{"compound": "SrNi12B6", "space_group": "R-3m", "method": "r2SCAN meta-GGA", "electrons per atom (filled shells, Ni 3d)": 8.8, "band centre from the Fermi level (filled shells, Ni 3d) [eV]": -2.42, "electrons per atom (filled shells, B 2p)": 2.8, "band centre from the Fermi level (filled shells, B 2p) [eV]": -4.53}
{"compound": "Sc4AgS2", "space_group": "Cmcm", "method": "r2SCAN meta-GGA", "electrons per atom (filled shells, Sc 3d)": 1.9, "band centre from the Fermi level (filled shells, Sc 3d) [eV]": -2.15, "electrons per atom (filled shells, Ag 4d)": 9.7, "band centre from the Fermi level (filled shells, Ag 4d) [eV]": -5.24, "electrons per atom (filled shells, S 3p)": 4.7, "band centre from the Fermi level (filled shells, S 3p) [eV]": -5.41}
{"compound": "CaPdScO4", "space_group": "C2/c", "method": "r2SCAN meta-GGA", "electrons per atom (filled shells, Pd 4d)": 8.2, "band centre from the valence band top (filled shells, Pd 4d) [eV]": -3.24, "electrons per atom (filled shells, Sc 3d)": 1.2, "band centre from the valence band top (filled shells, Sc 3d) [eV]": -3.53, "electrons per atom (filled shells, O 2p)": 5.0, "band centre from the valence band top (filled shells, O 2p) [eV]": -3.08}
{"compound": "Ti2FeAu", "space_group": "P4/mmm", "method": "r2SCAN meta-GGA", "electrons per atom (filled shells, Ti 3d)": 2.9, "band centre from the Fermi level (filled shells, Ti 3d) [eV]": -2.02, "electrons per atom (filled shells, Fe 3d)": 6.8, "band centre from the Fermi level (filled shells, Fe 3d) [eV]": -2.31, "electrons per atom (filled shells, Au 5d)": 9.6, "band centre from the Fermi level (filled shells, Au 5d) [eV]": -5.39}
{"compound": "CrTa2O6", "space_group": "P-1", "method": "r2SCAN+U", "electrons per atom (filled shells, Cr 3d)": 4.3, "band centre from the valence band top (filled shells, Cr 3d) [eV]": -2.72, "electrons per atom (filled shells, Ta 5d)": 2.3, "band centre from the valence band top (filled shells, Ta 5d) [eV]": -7.05, "electrons per atom (filled shells, O 2p)": 4.9, "band centre from the valence band top (filled shells, O 2p) [eV]": -5.84}
{"compound": "SrMg6Cu2", "space_group": "P4/mmm", "method": "r2SCAN meta-GGA", "electrons per atom (filled shells, Cu 3d)": 9.9, "band centre from the Fermi level (filled shells, Cu 3d) [eV]": -2.89}
{"compound": "C30H38N6O4", "space_group": "P-1", "method": "r2SCAN+rVV10", "electrons per atom (filled shells, C 2p)": 2.8, "band centre from the valence band top (filled shells, C 2p) [eV]": -5.43, "electrons per atom (filled shells, H 1s)": 0.7, "band centre from the valence band top (filled shells, H 1s) [eV]": -5.90, "electrons per atom (filled shells, O 2p)": 4.6, "band centre from the valence band top (filled shells, O 2p) [eV]": -4.39}
{"compound": "MgHfZn17", "space_group": "R3m", "method": "r2SCAN meta-GGA", "electrons per atom (filled shells, Hf 5d)": 4.0, "band centre from the Fermi level (filled shells, Hf 5d) [eV]": -2.09, "electrons per atom (filled shells, Zn 3d)": 10, "band centre from the Fermi level (filled shells, Zn 3d) [eV]": -8.03}
{"compound": "Y8NTe4S3", "space_group": "R-3m", "method": "r2SCAN meta-GGA", "electrons per atom (filled shells, Y 4d)": 1.9, "band centre from the Fermi level (filled shells, Y 4d) [eV]": -3.09, "electrons per atom (filled shells, N 2p)": 4.1, "band centre from the Fermi level (filled shells, N 2p) [eV]": -4.00, "electrons per atom (filled shells, Te 5s)": 1.6, "band centre from the Fermi level (filled shells, Te 5s) [eV]": -12.36}
{"compound": "Na4CaSi2Se6", "space_group": "C2", "method": "r2SCAN meta-GGA", "electrons per atom (filled shells, Si 3p)": 2.4, "electrons per atom (filled shells, Se 4p)": 5.0, "band centre from the valence band top (filled shells, Se 4p) [eV]": -1.58}
{"compound": "Bi2ZnNiO6", "space_group": "P21/c", "method": "r2SCAN+U", "electrons per atom (filled shells, Ni 3d)": 8.2, "band centre from the Fermi level (filled shells, Ni 3d) [eV]": -3.28, "electrons per atom (filled shells, O 2p)": 5.0, "band centre from the Fermi level (filled shells, O 2p) [eV]": -3.37}
{"compound": "Mn2NiIr9", "space_group": "P4/mmm", "method": "r2SCAN meta-GGA", "electrons per atom (filled shells, Mn 3d)": 5.6, "band centre from the Fermi level (filled shells, Mn 3d) [eV]": -3.03, "electrons per atom (filled shells, Ni 3d)": 8.7, "band centre from the Fermi level (filled shells, Ni 3d) [eV]": -2.61, "electrons per atom (filled shells, Ir 5d)": 7.9, "band centre from the Fermi level (filled shells, Ir 5d) [eV]": -3.66}